We ran r2SCAN with HSE06 band edges on the point defect Li_Sr in double perovskite Sr₂DyNbO₆ (remark: 4f levels left out) and found that its acceptor level (0/−) above Ev is 1.03 eV and its acceptor level (0/−) below Ec is 3.84 eV. We ran r2SCAN on the (110) face of L12 Cu₃Zn (terminated by a half layer of Cu over CuZn) and found that its vacuum work function is 4.50 eV. When the point defect V_O in C₆H₂PO₂F₅ (P2₁, No. 4) (site 2a at 0.26 0.17 0.03) is calculated with r2SCAN+rVV10 with HSE06 band edges, the donor level (+/0) above Ev is 0.51 eV and the donor level (+/0) below Ec is 4.53 eV. We ran r2SCAN+rVV10 on Dy(NO₃)₃ (P2₁/c, No. 14) (remark: 4f levels left out) and found that its exfoliation energy is 15.5 meV/Å², its energy per atom required to isolate a layer from the bulk is 17 meV/atom, its single-layer ionization energy (IE) is 8.60 eV, its single-layer electron affinity is 4.69 eV and its geometric thickness of one layer (without vdW radii) is 9.56 Å. We ran HSE06 on S_O-V_Zn in wurtzite ZnO (remark: S_O–v_Zn can rearrange into a lower defect) and found that its M_tot (q = +1) is 1 μ_B, its M_tot (q = 0) is 0 μ_B and its M_tot (q = -2) is 0 μ_B. We ran r2SCAN on the (110) face of V₆SiSb (Pm3̄, No. 200) (terminated by V over 2 V) and found that its vacuum work function is 3.82 eV. When the point defect I_Te in Na₁₄Mg₂Te₉ (P3̄, No. 147) (site 1a at 0 0 0) is calculated with r2SCAN+rVV10 with HSE06 band edges, the donor level (+/0) above Ev is 2.95 eV and the donor level (+/0) below Ec is 0.08 eV. When N on Al's site in ScAlN2 (Pmc21) is calculated with HSE06, the transition level (2+/0) above Ev is 1.47 eV, the transition level (2+/0) below Ec is 2.76 eV, the acceptor level (0/−) above Ev is 2.55 eV, the acceptor level (0/−) below Ec is 1.67 eV, the transition level (3−/4−) above Ev is 3.11 eV and the transition level (3−/4−) below Ec is 1.12 eV. When the (321) surface of La2NbO5 (I4/m) (ending in O over O and LaNbO) is calculated with r2SCAN, the perpendicular relaxation of the outermost oxygen atoms away from the slab's central plane is -0.27 Å. We ran HSE06 on the (111) surface of BaSr3S4 (P4/mmm) (ending in SrS over SrS and SrS, from the bulk band edges) and found that its electron affinity is 1.89 eV. When the (010) face of Y₅GaS₉ (P1̄, No. 2) (terminated by a half layer of S over S, from the bulk band edges) is calculated with HSE06, the electron affinity is 4.58 eV. When the (0001) face of LaIr₃Si₇ (R3̄c, No. 167) (terminated by 3 Si over Ir₃Si, from the bulk band edges) is calculated with r2SCAN, the ionization potential is 5.04 eV. We ran r2SCAN on the (101) surface of AgCu2SbSe4 (I-42m) (ending in half a plane of Ag over Se) and found that its surface energy γ is 0.31 J/m². When Ti vacancy in Pb2Ti3O8 (C2/m) (site 4h at 0 0.26 0.5, in the growth that favours it most) is calculated with r2SCAN+rVV10 with HSE06 band edges (remark: further charges may be stable), the ΔHf (EF = E_VBM + Eg/2) is -0.08 eV. We ran r2SCAN with HSE06 band edges on the point defect V_Ba in BaMo₃O₁₀ (P2₁/c, No. 14) and found that its transition level (4+/3+) above Ev is 0.50 eV, its transition level (4+/3+) below Ec is 3.26 eV, its triple donor level (3+/2+) above Ev is 1.28 eV, its triple donor level (3+/2+) below Ec is 2.49 eV, its transition level (2+/2−) above Ev is 1.71 eV and its transition level (2+/2−) below Ec is 2.05 eV. We ran r2SCAN+rVV10 on the Cd–Rb antisite pair in Rb₄CdCl₆ (R3̄c, No. 167) (charge: 0) and found that its swap energy ΔE_swap for two nearby atoms is 1.27 eV. We ran r2SCAN on BaLa₂PdO₅ (P4/mbm, No. 127) and found that its calculated direct band gap is 2.82 eV. When the (001) face of Ni₃(BO₃)₂ (Pnnm, No. 58) (terminated by Ni over 2 O, from the bulk band edges) is calculated with HSE06, the ionization potential is 6.77 eV. We ran HSE06 on the (101) face of tetragonal zircon BiVO₄ (terminated by Bi over 2 O, from the bulk band edges) and found that its ionization potential is 6.56 eV. We ran r2SCAN on the (111) face of CaRu₂Al₁₀ (Cmcm, No. 63) (terminated by CaAl over Al and, on the other side, terminated by 2 Al over Al) and found that its mean E_surf is 1.62 J/m² and its mean tensile surface stress averaged over in-plane directions is 1.2 N/m. When C_O-C_O in sapphire (Al₂O₃) is calculated with HSE06 (remark: C_O–C_O(+6) may not be converged; a level of C_O–C_O may be missing), the M_tot (q = +6) is 0 μ_B. When the (001) face of tetragonal CaWO₄ (terminated by 2 O over CaW) is calculated with r2SCAN, the half the trace of the surface stress tensor (tensile positive) is 1.2 N/m. We ran r2SCAN with HSE06 band edges on Mg on Sc's site in SrSc2F8 (C2/m) (in the growth that favours it most) and found that its ΔHf (EF = E_VBM + Eg/2) is -0.67 eV. We ran r2SCAN with HSE06 band edges on Sc vacancy in YScO2(O2) (Cm) (in equilibrium with the phases into which the crystal would decompose) (remark: further charges may be stable) and found that its ΔHf (EF = E_VBM + Eg/2) is -0.08 eV. We ran r2SCAN with HSE06 band edges on the point defect Li_Zn in chalcopyrite ZnGeP₂ (I4̄2d, No. 122) and found that its acceptor level (0/−) above Ev is 0.03 eV and its acceptor level (0/−) below Ec is 1.86 eV. We ran r2SCAN+rVV10 with HSE06 band edges on the point defect Sb_Ge in stannite Ag₂CdGeSe₄ and found that its luminescence band width at room temperature for capture of a hole by the defect with charge 0 is 0.29 eV. When the (101) face of CaBi₂O₆ (P4₂/mnm, No. 136) (terminated by a half layer of O over a half layer of Ca, a half layer of O and BiO) is calculated with r2SCAN, the perpendicular relaxation of the outermost oxygen atoms away from the slab's central plane is 0.03 Å. When the point defect Ge_Al in wurtzite AlN (P6₃mc, No. 186) is calculated with r2SCAN, the transition level (+/−) above Ev is 4.16 eV. We ran r2SCAN on the (100) surface of Zr2Ga (I4/mcm) (ending in half a plane of Ga over Zr) and found that its half the trace of the surface stress tensor (tensile positive) is 2.2 N/m. When K on Ba's site in BaSr3O4 (Cmmm) is calculated with r2SCAN with HSE06 band edges (remark: further charges may be stable), the acceptor level (0/−) above Ev is 0.65 eV and the acceptor level (0/−) below Ec is 3.52 eV. We ran HSE06 on the point defect F_O in BaZn₃Sn₄O₁₂ (Im3̄, No. 204) and found that its donor level (+/0) above Ev is 2.95 eV and its donor level (+/0) below Ec is 0.00 eV. When the (0001) face of Ba₂Mn₂Sb₂O (P6₃/mmc, No. 194) (terminated by Mn over Sb, from the bulk band edges) is calculated with r2SCAN+rVV10, the ionization potential is 4.77 eV.